Simulation summary

| Crystal | Space group | System | Method | Remark | Result |
|---|---|---|---|---|---|
| the reaction C2H2* → CHC* + H* on Si-terminated tetragonal MoSi2(112) | - | - | rev-vdW-DF2 | - | C-H bond length in the transition state (breaking bond) 1.77 Å; magnitude of the imaginary vibrational wavenumber at the saddle point, slab kept rigid 875 cm-1; net charge on the adsorbate at the saddle point (Bader partitioning) -2.25 e; zero-point vibrational energy correction to the forward reaction barrier -0.15 eV |
| gaseous Mn(EtCp)2 | - | name: bis(ethylcyclopentadienyl)manganese | PBE0-D3(BJ)//ωB97X-D3(BJ) | not checked against measurements; a ground state's spin is unsure | vertical electron affinity EA_v 0.16 eV |
| [RuO(NH3)(H2O)4]²⁺(aq) | - | octahedral, triplet | B3LYP-D4/C-PCM with no outer waters | - | Ru–N distance to coordinated ammonia 2.075 Å; Ru–O(oxido) bond length 1.742 Å; shortest Ru–O(water) distance 2.086 Å; longest Ru–O(H2O) bond 2.202 Å |
| dried amorphous SiO2 substrate with exposed, strained silicon sites and 1.4 × 10¹⁴ free OH groups per cm² | - | C atom (bonded to 4 C) of intact adsorbed tBuCOOH, coverage 0.69 per nm² | HSE06 ΔSCF on r2SCAN+rVV10 geometries | not checked against measurements; one small patch, and a learned potential made the glass; the surface is metastable, as it has a lower form; at best metastable, as a reacted form is lower | core-level C 1s binding-energy shift (relative to C bonded to 4 C in gaseous tBuCOOH) 0.77 eV |
| amorphous HfO2 with 6.7 OH per nm² | - | bis(ethylcyclopentadienyl)ruthenium adsorbed on a full inhibitor layer of butanethiol (bound by BuSH + OH* → C4H9S* + H2O; 3.3 per nm²), 1.19 nm² cell | optB88-vdW//r2SCAN+rVV10 | not checked against measurements; one patch of a glass that a learned potential made | molecular adsorption energy, E(surface + molecule) − E(surface) − E(molecule) -1.03 eV |
| gaseous BaS | - | name: barium monosulfide | binary-encounter-Bethe (BEB) theory on Hartree-Fock orbitals with an ωB97M-V threshold | not checked against measurements; too low, as an outer core shell is left out | 50 eV total electron ionisation (EI) cross-section 14.3 Å²; 70 eV total electron ionisation (EI) cross-section 13.0 Å²; 100 eV total electron ionisation (EI) cross-section 11.2 Å²; 200 eV total electron ionisation (EI) cross-section 7.50 Å²; 500 eV total electron ionisation (EI) cross-section 3.89 Å²; 1000 eV total electron ionisation (EI) cross-section 2.24 Å² |
| Si vacancy on the Nb/Si-terminated (11-20) surface of C40 NbSi2 | - | ideal cut, lowest-energy termination | GGA-PBEsol | not checked against measurements; its lowest form is Si vacancy plus Si on Nb's site plus Nb on Si's site; this ideal face wouldn't be stable in equilibrium | E_f,eff (300 °C, stoichiometric bulk reference) 1.39 eV |
| first saddle point along the path for aqueous-phase Si–N cleavage by H2F3⁻ in a Si(NH2)2(OH)–NHSiH3 cluster representing silicon nitride | - | 3 further explicit waters, etchant at 1 mol/L, associative path; at this point: Si-F forms | B3LYP-D4/C-PCM | - | silicon–nitrogen separation along the bond to the leaving group 1.698 Å; unsigned wavenumber of the imaginary mode 123 cm-1; silicon–fluorine separation along the forming bond 2.458 Å; angle between the forming bond and the leaving-group bond 79 deg |
| thermal atomic layer deposition of NiAl from Ni(CO)4, followed by AlCl3 and then H2, on the mixed Al/Ni-terminated NiAl(110) surface | - | doses: 10 Pa for 2 s then 100 Pa for 10 s then 100 Pa for 10 s, with 5 s purges | a mean-field microkinetic model on r2SCAN+rVV10//rev-vdW-DF2 (worse than guessing on published processes) | this model missed its lab check; growth from the precursor alone may be false; the model has no sink for the precursor's carbon, so any that stays limits growth; unlimited, CVD-like growth from an endless supply of gas, off the film's composition, with solid Al2O3 favoured; the precursor alone deposits more if its residues can form a compound | net number of Al atoms deposited per unit area per cycle at 400 °C 2.8 atoms/nm²; net number of Ni atoms deposited per unit area per cycle at 400 °C 2400 atoms/nm² |
| Ta(110) with 3.3×10¹⁴ cm⁻² Cl adsorbed on the terrace | - | etch step *TaCl3 + *Cl → TaCl4(g) (the Ta is an adatom, and takes Cl from the terrace), 1.23 nm² cell | r2SCAN+rVV10 | not checked against measurements; its electronic state is in doubt; the open-shell product is less sure | reaction energy of the product desorption step 4.52 eV |
| gaseous TaH2⁺ | - | triplet, cation of: tantalum dihydride | ωB97X-D3(BJ) | - | q_Hirshfeld(Ta) 1.10 e; per-atom H Hirshfeld charge -0.05 e; net Hirshfeld spin population at the Ta site 1.99; Hirshfeld spin population on each H atom 0.01 |
| elementary step CCHCHCC* + * → CCHCHC* + C* on Ru(0001) | - | - | RPBE//rev-vdW-DF2 | - | transition-state energy relative to the adsorbed reactant 1.14 eV |
| the reactant complex of the gas-phase reaction Mo(cyclo[CH2CHCHCHCHCHCH])(CO)2 + HOSiH2OSiH2OH → MoH(cyclo[CH2CHCHCHCHCHCH])(OSiH2OSiH2OH)(CO)2 | - | singlet; second reactant: a molecular model of a pair of neighbouring silanols; surface modeled: silica | ωB97X-D3(BJ) | - | H-O bond length (bond that breaks during the reaction) 0.96 Å; Mayer bond order (MBO) of the H–O bond cleaved during the reaction 0.92; Mo-H internuclear distance for the bond formed in going from reactants to products 3.50 Å; Mayer bond order (MBO) of the Mo–H bond created during the reaction 0.00; Mo-O internuclear distance for the bond formed in going from reactants to products 3.58 Å; Mayer bond order (MBO) of the Mo–O bond created during the reaction 0.00 |
| a-InGaZnO (In:Ga:Zn = 2:2:1) | - | In atom (bonded to 5 O; 2.67 Å from the defect) at interstitial H (charge -1; as a hydroxyl; nearest metals Zn at 2.4 Å, In at 2.7 Å, In at 2.8 Å, Ga at 2.9 Å and In at 3.1 Å) | r²SCAN | such values missed their lab check, which had only other elements; a learned potential made the glass; metals trap two of the electrons, and in HSE06 such forms are almost never as stable as charge +1 | indium-115 quadrupolar coupling C_Q -264 MHz; η_Q 0.82 |
| Si (silicon) | Fd-3m, No. 227 | in shear on (110) along [001], other stresses relaxed | r²SCAN | - | shortest interatomic distance d(Si–Si) at the highest stress for pairs that were neighbours before straining 2.3 Å; longest Si–Si bond length at peak stress (bonds as defined in the unstrained crystal) 2.58 Å |
| a-Ta2O5 with a surface OH coverage of 4.7 per nm² | - | reaction [C4H9S]* + Ru(tmm)(CO)3 → [C4H9S]Ru(tmm)(CO)2* + CO (Ru(tmm)(CO)3 = tricarbonyl(trimethylenemethane)ruthenium) at a full inhibitor layer of butanethiol (bound by BuSH + OH* → C4H9S* + H2O; 3.1 per nm²), less one molecule per cell,, 1.27 nm² cell, gas at 10 Pa | transition-state theory on r2SCAN+rVV10 | not checked against measurements; an unconfirmed saddle; one patch of a glass that a learned potential made; the slab has a lower form; with estimated vibrations | log10 A (s⁻¹), reaction from the adsorbed state, 250 °C 12.4; decadic logarithm of the rate coefficient in s⁻¹ for reaction out of the adsorbed state at 250 °C -6.7 |
| θ-copper dialuminide | - | substitutional antimony on the copper site | GGA-PBEsol | not checked against measurements | lowest eigenvalue of the elastic dipole tensor (positive for lattice expansion) 11.5 eV; median of the three elastic dipole tensor eigenvalues (positive when the crystal tends to expand) 11.5 eV; largest principal value of the elastic dipole tensor (positive for lattice expansion) 19.4 eV |
| substitutional hydrogen on an oxygen site, H_O, in amorphous indium gallium zinc oxide (In:Ga:Zn = 1:1:2) | - | mean over sites | DD-PBE0 + transition-state theory with r2SCAN prefactors | a learned potential made the glass; not checked against measurements | common logarithm of the jump frequency in s⁻¹ for the lowest-barrier H migration step among metal cations, charge state +1, at 100 °C -11.1; common logarithm of the jump frequency in s⁻¹ for the lowest-barrier H migration step among metal cations, charge state +1, at 250 °C -4.1; common logarithm of the jump frequency in s⁻¹ for the lowest-barrier H migration step among metal cations, charge state +1, at 400 °C -0.2 |
| reaction Ti(cyclo[CCHCHCHCH])(Cp)* → Ti(Cp)* + cyclo[CCHCHCHCH]* on Si-terminated C49-TiSi2(021) (axes a < c < b) | - | - | optB88-vdW//rev-vdW-DF2 | this method puts whole depositions too far uphill | ΔE of reaction with adsorbates at infinite separation 0.37 eV |
| SiO2 on 3C-SiC(001) | - | mean line of the regular Si atoms inside the amorphous SiO2 in a stack | PBEsol ΔSCF on HSE06 geometries | one small model of the interface; includes this model's interface dipole | core-level Si 2p binding energy (from the valence band maximum of 3C-SiC, calibrated to one measured line) 102.10 eV |
| single Mg atom on free-standing monolayer 1H-TaS2 with a single Ta vacancy | - | where it lands, in a periodic sheet of 47 atoms | rev-vdW-DF2 | - | Φ (atom side) 6.14 eV |
| fluorinated anatase TiO2(001), with 4.7 terminal F per nm² | - | surface Ti atom (bonded to 5 O; 1.6 Å below the surface's top heavy atom; one of 3 alike) | PBEsol ΔSCF on r2SCAN+rVV10 geometries | its lab check passed, but had no case like this; the real surface's full reconstruction is left out; less sure for a transition metal in a compound | XPS chemical shift of Ti 2p3/2 from the substrate component -0.12 eV |
| the product complex of the gas-phase reaction HfCpCl3 + Si(OCH3)(OSiH3)3 → Hf(OSi(OSiH3)3)Cl3 + cyclo[CH(CH3)CHCHCHCH] | - | singlet; second reactant: a molecular model of a methoxy group; surface modeled: silica | ωB97M-V//ωB97X-D3(BJ) | not checked against measurements | H_rel (298 K, separated reactants as zero) -86.9 kJ mol⁻¹ |
| amorphous ZrO2 between TiN(001) electrodes with 5.2 more O per nm² | - | O atom (bonded to 2 Zr at 1.91 to 2.00 Å with an angle of 160°; 4.3 Å into the amorphous ZrO2 from the electrode's outer plane) in a stack | r2SCAN ΔSCF | atoms' shifts narrowly missed their lab check; one small model of the interface; the oxide's binding energies are probably too high | oxygen 1s photoelectron binding energy E_b below the Fermi level, calibrated to one experimental reference line 529.48 eV |
| a-Si3N4 with an areal density of 4.3 per nm² for NH2 and 4.3 per nm² for NH | - | reaction N-H* + MoO2Cl2 → N-MoO2Cl* + HCl at a full inhibitor layer of acetic acid (bound by AcOH + NH2* → C2H3O2* + NH3; 4.3 per nm²), 1.16 nm² cell, gas at 10 Pa | transition-state theory on optB88-vdW//r2SCAN+rVV10 | not checked against measurements; its edge-sharing tetrahedra may be unusually reactive; one patch of a glass that a learned potential made; the slab has a lower form; with estimated vibrations | common logarithm of the net per-site reaction rate in s⁻¹ at 250 °C, competition from other reactions ignored -4.2; common logarithm of the net per-site reaction rate in s⁻¹ at 400 °C, competition from other reactions ignored -3.3; common logarithm of the net per-site reaction rate in s⁻¹ at 550 °C, competition from other reactions ignored -2.7 |
| clean Mo(110) | - | reaction MoCp2H2 → C10H11Mo* + H* (by C-H scission; MoCp2H2 = bis(cyclopentadienyl)dihydridomolybdenum) at a full inhibitor layer of acetylacetone (enol) (bound by Hacac → C5H7O2* + ½ H2; 3.3 per nm²), 1.54 nm² cell, gas at 10 Pa | transition-state theory on r2SCAN+rVV10 | not checked against measurements; a higher saddle may lie on the way; a product has no bond to the surface, and might desorb; with estimated vibrations | common logarithm of the net per-site reaction rate in s⁻¹ at 150 °C, competition from other reactions ignored -37.0; common logarithm of the net per-site reaction rate in s⁻¹ at 250 °C, competition from other reactions ignored -30.1; common logarithm of the net per-site reaction rate in s⁻¹ at 350 °C, competition from other reactions ignored -25.5 |
| cubic gallium phosphide | - | substitutional gold on the gallium site, net spin 1 μB at charge -1 and 0 μB at charge -2 | r²SCAN | such energies were too low in their lab check | vertical emission energy for radiative electron capture at charge state -1 0.88 eV; Franck-Condon photoionization energy for electron release from charge -2 1.13 eV; vertical optical emission energy, defect to valence band, charge -2 before capture 0.71 eV; vertical optical ionization energy, hole to the valence band, initial charge state -1 0.96 eV |
| isolated Be⁰–Ru⁰ atom pair | - | lowest electronic state found, classical scattering by the repulsive part of the potential, Be striking Ru at rest, by laboratory energy | scalar-relativistic r2SCAN | not checked against measurements | nuclear stopping cross section at 109 eV 35.0 eV Å²; nuclear stopping cross section at 327 eV 58.3 eV Å²; nuclear stopping cross section at 1089 eV 87.4 eV Å²; nuclear stopping cross section at 3268 eV 109 eV Å² |
| gaseous NbO2 | - | name: niobium dioxide | ωB97M-V//ωB97X-D3(BJ) | - | Nb 5s contribution to the hole orbital after ionisation without geometry relaxation 46 %; Nb 4d contribution to the hole orbital after ionisation without geometry relaxation 37 %; O 2p contribution to the hole orbital after ionisation without geometry relaxation 9 %; residual weight of the vertically ionized orbital after projecting out the occupied free-atom shells 8 %; root-mean-square orbital radius r_rms of the electron removed by vertical ionization 1.7 Å |
| Sb on In's site beside a vacancy of Se in free-standing monolayer InSe | - | - | rev-vdW-DF2 | such values missed their lab check | charge-state transition level (+2/+1) referenced to the VBM -0.11 eV; charge-state transition level (+2/+1) under the CBM 1.57 eV; ε(+2/+1) − E_vac -6.27 eV; charge-state transition level (+1/0) referenced to the VBM 0.44 eV; donor ionization energy (+1/0) 1.03 eV; ε(+1/0) − E_vac -5.72 eV |
| wurtzite Al0.75Sc0.25N with La on 8.33% of the cation sites | - | stress-free, one quasi-random Al32Sc12La4N48 cell, uniform polarization reversal through the layered hexagonal structure | r2SCAN+rVV10 | - | mean anion displacement relative to the cations 1.109 Å; average effective charge carried by an anion during switching -2.98 e |
| H-covered Ge(001)-2×1, strained by −3.0% in its plane | - | reaction H* + H* → H2(g) (recombinative desorption) at neighbouring atoms of two dimers in one row (Ge-H and Ge-H), 2.41 nm² cell | r2SCAN+rVV10 | not checked against measurements | reaction energy to the separated products 1.65 eV; ΔE(ads. products), pre-desorption reaction energy 1.64 eV; E_des (product) 0.01 eV |